Relaxed structures from a DFT study of the reaction OH* + H2O2 → OOH* + H2O (surface group's replacement) on amorphous InGaZnO4 with 6.9 OH per nm²

They can include metastable forms, forms that only their symmetry keeps from distorting, and reference structures, such as a clean host or a free molecule. Many lattices were held, and may come from another functional. Learned potentials proposed many of the starting structures, and made any amorphous part.

A slab (12 Ga, 14 H, 12 In, 56 O and 12 Zn atoms), relaxed in r2SCAN+rVV10 with the first 49 atoms held:
106
Lattice="10.829 0 0 0.3179 10.7511 0 0 0 25" pbc="T T F"
H 6.159 1.301 6.038
H 9.985 6.903 6
O 6.706 1.677 6.732
H 1.831 8.44 6.737
O 10.09 6.826 6.95
O 8.868 9.608 7.05
H 6.772 5.285 7.134
O 2.513 8.651 7.381
H 3.297 10.146 7.561
Zn 3.717 7.121 7.902
Zn 6.086 3.032 8.03
O 6.423 4.947 7.963
O 2.601 5.678 8.016
In 7.698 0.346 8.124
Zn 0.766 6.134 8.088
Ga 9.493 8.29 8.071
O 3.888 10.652 8.162
O 5.386 7.717 8.442
O 4.489 2.702 9.114
O 0.259 7.92 9.051
O 1.716 3.176 9.243
Zn 1.709 9.127 9.236
Ga 4.83 9.322 9.173
O 7.258 2.042 9.269
In 2.622 1.39 9.402
H 9.552 5.044 9.396
O 10.501 5.272 9.447
O 6.345 10.305 9.376
O 8.415 7.617 9.45
In 3.377 4.463 9.578
In 6.727 6.307 9.645
O 9.246 10.389 9.787
O 0.994 0.127 9.881
O 3.435 8.629 10.243
In 5.629 1.426 10.6
O 8.09 4.944 10.619
O 4.987 5.459 10.582
Ga 10.218 0.599 10.681
O 9.913 2.411 10.734
Zn 8.079 2.971 10.749
In 10.23 7.105 10.838
In 7.68 9.351 10.783
In 0.573 3.853 10.89
O 3.678 0.929 11.12
O 2.184 5.177 11.183
Zn 4.381 7.154 11.381
O 6.287 7.765 11.385
O 6.467 2.804 11.964
Zn 2.419 8.977 11.968
O 0.557 8.503 11.9
O 6.589 0.074 11.986
O 1.533 2.347 12.114
O 10.399 5.517 12.207
Zn 5.675 4.575 12.291
O 9.957 0.338 12.536
Ga 8.68 4.95 12.48
O 8.759 8.305 12.498
Ga 2.891 1.187 12.872
O 3.323 7.332 12.908
Ga 7.088 7.532 13.064
Ga 10.279 9.334 13.126
O 8.862 3.249 13.245
O 7.16 5.705 13.214
In 2.326 5.441 13.27
O 3.05 10.102 13.329
In 10.739 2.189 13.446
In 6.596 1.297 13.6
O 4.271 4.616 13.661
O 4.462 1.632 13.887
Zn 4.118 8.628 14.167
O 6.036 8.425 14.251
O 1.604 1.317 14.457
O 1.02 4.081 14.498
Ga 4.715 3.232 14.756
O 1.361 6.651 14.8
O 10.758 9.593 14.9
O 6.595 2.959 15.04
O 7.468 0.041 15.067
Ga 8.432 3.447 15.113
O 9.204 5.143 15.214
Zn 1.886 10.278 15.21
H 1.9 7.318 15.283
O 9.784 2.18 15.514
Ga 0.258 5.409 15.68
Ga 6.889 9.285 15.663
Zn 9.25 0.357 15.763
O 2.924 8.69 15.753
In 1.466 2.559 16.095
O 8.186 8.057 16.116
O 3.615 3.195 16.29
Zn 10.214 8.489 16.436
Ga 8.544 6.316 16.515
H 3.496 8.871 16.516
H 3.602 4.033 16.772
O 5.525 9.599 16.83
O 1.45 0.68 17.032
O 10.339 6.668 16.97
H 5.422 10.535 17.034
H 6.962 3.436 17.123
O 0.964 4.317 17.145
O 7.818 3.876 17.268
O 10.044 10.182 17.446
O 7.341 5.265 17.455
H 0.672 0.429 17.555
H 0.491 4.403 17.979
H 9.39 10.153 18.151

A slab (12 Ga, 14 H, 12 In, 56 O and 12 Zn atoms), relaxed in r2SCAN+rVV10 with the first 49 atoms held:
106
Lattice="10.829 0 0 0.3179 10.7511 0 0 0 25" pbc="T T F"
H 6.159 1.301 6.038
H 9.985 6.903 6
O 6.706 1.677 6.732
H 1.831 8.44 6.737
O 10.09 6.826 6.95
O 8.868 9.608 7.05
H 6.772 5.285 7.134
O 2.513 8.651 7.381
H 3.297 10.146 7.561
Zn 3.717 7.121 7.902
Zn 6.086 3.032 8.03
O 6.423 4.947 7.963
O 2.601 5.678 8.016
In 7.698 0.346 8.124
Zn 0.766 6.134 8.088
Ga 9.493 8.29 8.071
O 3.888 10.652 8.162
O 5.386 7.717 8.442
O 4.489 2.702 9.114
O 0.259 7.92 9.051
O 1.716 3.176 9.243
Zn 1.709 9.127 9.236
Ga 4.83 9.322 9.173
O 7.258 2.042 9.269
In 2.622 1.39 9.402
H 9.552 5.044 9.396
O 10.501 5.272 9.447
O 6.345 10.305 9.376
O 8.415 7.617 9.45
In 3.377 4.463 9.578
In 6.727 6.307 9.645
O 9.246 10.389 9.787
O 0.994 0.127 9.881
O 3.435 8.629 10.243
In 5.629 1.426 10.6
O 8.09 4.944 10.619
O 4.987 5.459 10.582
Ga 10.218 0.599 10.681
O 9.913 2.411 10.734
Zn 8.079 2.971 10.749
In 10.23 7.105 10.838
In 7.68 9.351 10.783
In 0.573 3.853 10.89
O 3.678 0.929 11.12
O 2.184 5.177 11.183
Zn 4.381 7.154 11.381
O 6.287 7.765 11.385
O 6.467 2.804 11.964
Zn 2.419 8.977 11.968
O 0.57 8.501 11.883
O 6.582 0.074 11.976
O 1.542 2.363 12.124
O 10.401 5.533 12.223
Zn 5.666 4.576 12.3
Ga 8.673 4.972 12.445
O 8.776 8.317 12.427
O 9.96 0.346 12.528
Ga 2.893 1.195 12.87
O 3.299 7.318 12.91
Ga 7.131 7.551 13.105
Ga 10.28 9.335 13.09
O 8.897 3.281 13.206
O 7.173 5.712 13.231
In 2.294 5.431 13.286
O 3.028 10.109 13.334
In 10.755 2.175 13.451
In 6.54 1.264 13.601
O 4.256 4.611 13.678
O 4.448 1.642 13.891
O 5.987 8.516 14.189
Zn 4.086 8.621 14.153
O 1.642 1.347 14.474
O 0.955 4.075 14.536
Ga 4.712 3.233 14.784
O 10.822 9.62 14.835
O 1.332 6.606 14.859
O 7.468 0.046 15.045
O 6.589 2.94 15.035
Ga 8.395 3.337 15.018
Zn 1.886 10.296 15.19
H 1.874 7.283 15.32
O 8.38 7.885 15.322
O 9.759 2.119 15.469
Ga 7.071 9.189 15.538
O 9.111 4.922 15.555
Zn 9.255 0.321 15.779
Ga 0.2 5.361 15.761
O 2.932 8.705 15.768
In 1.459 2.559 16.121
Zn 10.282 8.425 16.243
O 3.591 3.171 16.294
Ga 8.465 6.406 16.449
H 3.381 8.816 16.614
H 3.683 3.909 16.908
O 1.34 0.661 17.016
O 10.267 6.684 16.956
O 6.117 8.987 17.111
O 0.956 4.295 17.212
H 6.325 6.723 17.252
O 9.837 9.993 17.37
H 0.619 0.424 17.616
O 7.089 6.247 17.61
H 9.026 9.84 17.88
H 0.467 4.339 18.041
O 7.142 9.038 18.172
H 7.214 8.081 18.369

A slab (12 Ga, 14 H, 12 In, 56 O and 12 Zn atoms), relaxed in r2SCAN+rVV10 with the first 49 atoms held:
106
Lattice="10.829 0 0 0.3179 10.7511 0 0 0 25" pbc="T T F"
H 6.159 1.301 6.038
H 9.985 6.903 6
O 6.706 1.677 6.732
H 1.832 8.44 6.737
O 10.09 6.826 6.95
O 8.868 9.608 7.05
H 6.772 5.285 7.134
O 2.513 8.651 7.381
H 3.297 10.146 7.561
Zn 3.717 7.121 7.902
Zn 6.086 3.032 8.03
O 6.423 4.947 7.963
O 2.601 5.678 8.016
In 7.698 0.346 8.124
Zn 0.766 6.134 8.088
Ga 9.493 8.29 8.071
O 3.888 10.652 8.162
O 5.386 7.717 8.442
O 4.489 2.702 9.114
O 0.259 7.92 9.051
O 1.716 3.176 9.243
Zn 1.709 9.127 9.236
Ga 4.83 9.322 9.173
O 7.258 2.042 9.269
In 2.622 1.39 9.402
H 9.552 5.044 9.396
O 10.501 5.272 9.447
O 8.415 7.617 9.45
O 6.345 10.305 9.376
In 3.377 4.463 9.578
In 6.727 6.307 9.645
O 9.246 10.39 9.787
O 0.994 0.127 9.881
O 3.435 8.628 10.243
In 5.629 1.426 10.6
O 8.09 4.944 10.619
O 4.987 5.459 10.582
Ga 10.218 0.599 10.681
O 9.913 2.411 10.734
Zn 8.079 2.971 10.749
In 10.23 7.105 10.838
In 7.68 9.351 10.783
In 0.573 3.853 10.89
O 3.678 0.929 11.12
O 2.184 5.177 11.183
Zn 4.381 7.154 11.381
O 6.286 7.765 11.385
O 6.467 2.804 11.964
Zn 2.419 8.978 11.968
O 0.563 8.51 11.882
O 6.589 0.075 11.984
O 1.538 2.362 12.129
O 10.408 5.538 12.22
Zn 5.669 4.572 12.294
Ga 8.681 4.976 12.443
O 9.956 0.346 12.533
O 8.764 8.312 12.466
Ga 2.895 1.197 12.875
O 3.292 7.318 12.901
Ga 7.103 7.535 13.082
Ga 10.28 9.336 13.099
O 8.91 3.292 13.204
O 7.178 5.707 13.225
In 2.292 5.432 13.286
O 3.04 10.108 13.333
In 10.756 2.177 13.467
In 6.529 1.254 13.618
O 4.255 4.618 13.659
O 4.444 1.665 13.903
O 5.994 8.488 14.18
Zn 4.085 8.604 14.16
O 1.637 1.337 14.475
O 0.973 4.067 14.547
Ga 4.741 3.268 14.783
O 1.304 6.614 14.839
O 10.793 9.614 14.856
O 6.604 2.94 15.028
Ga 8.404 3.364 15.016
O 7.391 0.034 15.124
Zn 1.891 10.292 15.205
H 1.857 7.28 15.306
O 9.728 2.105 15.463
O 9.118 4.962 15.536
O 8.335 7.941 15.623
Ga 6.964 9.174 15.599
Zn 9.208 0.303 15.758
Ga 0.209 5.358 15.768
O 2.908 8.681 15.752
In 1.54 2.566 16.12
O 3.646 3.213 16.31
Zn 10.274 8.419 16.288
Ga 8.487 6.368 16.586
H 3.434 8.796 16.556
H 3.74 3.989 16.878
O 5.971 6.239 16.94
O 1.443 0.676 17.041
O 10.313 6.669 17.006
O 5.769 9.059 16.99
O 0.97 4.281 17.207
H 5.778 7.17 17.183
O 10.008 10.069 17.389
H 0.648 0.432 17.539
H 5.844 9.749 17.655
O 7.163 5.988 17.784
H 0.512 4.334 18.051
H 9.394 10.011 18.126

A slab (12 Ga, 14 H, 12 In, 56 O and 12 Zn atoms), relaxed in r2SCAN+rVV10 with the first 49 atoms held:
106
Lattice="10.829 0 0 0.3179 10.7511 0 0 0 25" pbc="T T F"
H 6.159 1.301 6.038
H 9.985 6.903 6
O 6.706 1.677 6.732
H 1.831 8.44 6.737
O 10.09 6.826 6.95
O 8.868 9.608 7.05
H 6.772 5.285 7.134
O 2.513 8.651 7.381
H 3.297 10.146 7.561
Zn 3.717 7.121 7.902
Zn 6.086 3.032 8.03
O 6.423 4.947 7.963
O 2.601 5.678 8.016
In 7.698 0.346 8.124
Zn 0.766 6.134 8.088
Ga 9.493 8.29 8.071
O 3.888 10.652 8.162
O 5.386 7.717 8.442
O 4.489 2.702 9.114
O 0.259 7.92 9.051
O 1.716 3.176 9.243
Zn 1.709 9.127 9.236
Ga 4.83 9.322 9.173
O 7.258 2.042 9.269
In 2.622 1.39 9.402
H 9.552 5.044 9.396
O 10.501 5.272 9.447
O 6.345 10.305 9.376
O 8.415 7.617 9.45
In 3.377 4.463 9.578
In 6.727 6.307 9.645
O 9.246 10.389 9.787
O 0.994 0.127 9.881
O 3.435 8.629 10.243
In 5.629 1.426 10.6
O 8.09 4.944 10.619
O 4.987 5.459 10.582
Ga 10.218 0.599 10.681
O 9.913 2.411 10.734
Zn 8.079 2.971 10.749
In 10.23 7.105 10.838
In 7.68 9.351 10.783
In 0.573 3.853 10.89
O 3.678 0.929 11.12
O 2.184 5.177 11.183
Zn 4.381 7.154 11.381
O 6.287 7.765 11.385
O 6.467 2.804 11.964
Zn 2.419 8.977 11.968
O 0.561 8.507 11.887
O 6.586 0.075 11.974
O 1.539 2.367 12.129
O 10.406 5.539 12.221
Zn 5.67 4.572 12.298
Ga 8.677 4.982 12.442
O 9.959 0.345 12.532
O 8.765 8.311 12.471
Ga 2.892 1.191 12.872
O 3.3 7.32 12.905
Ga 7.099 7.55 13.084
Ga 10.28 9.336 13.106
O 8.911 3.303 13.214
O 7.181 5.717 13.235
In 2.302 5.433 13.288
O 3.038 10.106 13.327
In 10.754 2.175 13.462
In 6.537 1.248 13.614
O 4.263 4.616 13.672
O 4.449 1.649 13.887
O 6.005 8.488 14.198
Zn 4.094 8.615 14.162
O 1.634 1.331 14.469
O 0.959 4.073 14.55
Ga 4.726 3.239 14.777
O 1.363 6.599 14.875
O 10.797 9.607 14.863
O 6.6 2.944 15.031
Ga 8.405 3.36 15.023
O 7.423 0.006 15.061
Zn 1.896 10.286 15.21
H 1.901 7.276 15.34
O 9.737 2.107 15.465
O 9.122 4.941 15.599
O 8.311 7.962 15.721
Ga 6.933 9.202 15.651
Zn 9.202 0.304 15.752
Ga 0.237 5.363 15.788
O 2.958 8.718 15.776
In 1.493 2.548 16.119
O 3.612 3.182 16.29
Zn 10.266 8.454 16.329
H 3.536 8.904 16.533
Ga 8.528 6.373 16.615
H 3.687 3.941 16.88
O 1.377 0.668 17.036
O 10.35 6.687 17.009
O 5.749 9.327 17.019
O 0.992 4.279 17.224
O 9.968 10.098 17.413
H 0.585 0.424 17.54
H 5.938 8.624 17.656
O 7.222 5.885 17.81
H 0.518 4.325 18.06
H 9.278 10.025 18.081
O 7.022 7.145 18.558
H 7.113 6.814 19.46
